Simulation summary

| Formula | Space group | System | Functional | Result |
|---|---|---|---|---|
| Lu2Fe12P7 | P-6 | - | r2SCAN meta-GGA | net spin moment 0.0 μB per atom |
| Nd4MgIr | F-43m | - | r2SCAN meta-GGA | stiffness coefficient c11 83.6 GPa; stiffness coefficient c12 37.9 GPa; stiffness coefficient c44 23.8 GPa |
| Sc8As4S3 | C2/m | - | r2SCAN meta-GGA | interband imaginary permittivity ε″ at 3 eV 7.9; interband imaginary permittivity ε″ at 5 eV 7.7 |
| La6Ge2Sb3Te | C2/m | - | r2SCAN+rVV10 | electronic density of states at the Fermi level N(E_F) 0.52 per eV per atom |
| Ti2NbSn | Ama2 | - | r2SCAN meta-GGA | distance between the nearest titanium and niobium atoms 2.62 angstrom; NN Ti–Ti separation 2.66 angstrom; distance between the nearest titanium and tin atoms 2.91 angstrom |
| Li2CuCl3 | Imm2 | - | r2SCAN meta-GGA | a-axis electron effective mass 0.42 m₀; effective electron mass in the c direction 0.48 m₀; electron effective mass m_e* along the b direction 0.49 m₀ |
| BaMgGe2 | Pnma | - | r2SCAN meta-GGA | optical reflectivity R at 450 nm 49 %; optical reflectivity R at 550 nm 44 %; optical reflectivity R at 633 nm 41 %; optical reflectivity R at 650 nm 40 % |
| C16H14 | C2/c | - | r2SCAN+rVV10 shifted to the HSE06 gap | direct absorption onset at α = 1 μm⁻¹ 6.45 eV; calculated absorption edge offset above E_g 0.28 eV; direct absorption onset at α = 10 μm⁻¹ 6.90 eV; absorption coefficient at 589 nm from direct transitions 0.00 per μm; ideal solar conversion efficiency of a 0.5 micron thick PV cell without phonon-assisted absorption 0.0 % |
| Hf2TiNi4Si4 | Immm | - | r2SCAN meta-GGA | interband imaginary permittivity ε″ at 0.5 eV 55; interband imaginary permittivity ε″ at 0.75 eV 37; interband imaginary permittivity ε″ at 1 eV 33; interband imaginary permittivity ε″ at 1.25 eV 30; interband imaginary permittivity ε″ at 1.5 eV 24; interband imaginary permittivity ε″ at 2 eV 20 |
| Ta2IrSe6 | C2/m | Ir-193 Mossbauer data | r2SCAN+rVV10 | δ(Ir) relative to metallic Ir -1.14 mm/s |
| TaW3 | Cmmm | - | r2SCAN meta-GGA | tantalum 5d occupation number per atom 4.0; normalized first moment of the occupied Ta 5d projected density of states about E_F -2.18 eV; tungsten 5d occupation number per atom 4.9; normalized first moment of the occupied W 5d projected density of states about E_F -2.78 eV |
| NaGdPd2F8 | I422 | - | r2SCAN meta-GGA | electron eff. mass (ab plane) 3.1 m₀; effective electron mass in the c direction 1.1 m₀ |